Compound	Theory	Remark	Upper bound on log10(k∞/cm³ molecule⁻¹ s⁻¹) at 100 °C	Upper bound on log10(k∞/cm³ molecule⁻¹ s⁻¹) at 200 °C	Upper bound on log10(k∞/cm³ molecule⁻¹ s⁻¹) at 300 °C	Upper bound on log10(k∞/cm³ molecule⁻¹ s⁻¹) at 400 °C
the gas-phase protolysis ScClF2 + HF → ScF3 + HCl	collision-limit rate theory on PW6B95-D3(BJ)//ωB97X-D3(BJ)	the same calculation in ωB97M-V missed its lab check on rates; no saddle was found, and the real rate may be far lower	-9.3	-9.2	-9.2	-9.2
vapor-phase conversion of HfHF3 and AlH3 into HfH2F2 and AlH2F by exchange of ligands	collision-limit rate theory on PBE0-D3(BJ)//ωB97X-D3(BJ)	not checked against measurements; no saddle was found, and the real rate may be far lower; the pair may be trapped as a complex	-15.0	-13.6	-12.7	-12.1
the gas-phase protolysis Nb(NH2)3Cl2 + NH3 → Nb(NH2)4Cl + HCl	collision-limit rate theory on CCSD(T)//ωB97X-D3(BJ)	the same calculation in ωB97M-V missed its lab check on rates; no saddle was found, and the real rate may be far lower; a second search found a slower path, over a saddle	-18.9	-16.9	-15.7	-14.7
gas-phase reaction Ti(NH2)3Cl + NH3 → Ti(NH2)4 + HCl	collision-limit rate theory on PBE0-D3(BJ)//ωB97X-D3(BJ)	the same calculation in ωB97M-V missed its lab check on rates; no saddle was found, and the real rate may be far lower	-23.8	-20.6	-18.5	-17.0